Calculations on an oxygen self-interstitial (O<sub>i</sub>) in rutile stannic oxide [P4<sub>2</sub>/mnm] (charge +1, spin 1/2, about C1 symmetry, nucleus: Sn with 7 O at 1.94 to 2.34 Å, 2.28 Å from the atom with the most spin) with PBEsol on HSE06 geometries (remark: the isotropic part lacks core polarization) yield an isotropic ¹¹⁹Sn hyperfine coupling constant A<sub>iso</sub> of 3.29 MHz and an anisotropic ¹¹⁹Sn hyperfine coupling constant b (A∥ = a + 2b) of 0.39 MHz. Calculations on the tin-vacancy pair (SnSi–VO) in alpha-quartz silicon dioxide (charge +1, spin 1/2, about C1 symmetry, nucleus: Sn with 3 O at 1.93 to 1.95 Å, part of the defect and with the most spin) with r2SCAN on HSE06 geometries (remark: this charge is never the stable one; the isotropic part lacks core polarization) yield an isotropic ¹¹⁹Sn hyperfine coupling constant A<sub>iso</sub> of -13605 MHz and an anisotropic ¹¹⁹Sn hyperfine coupling constant b (A∥ = a + 2b) of -343 MHz.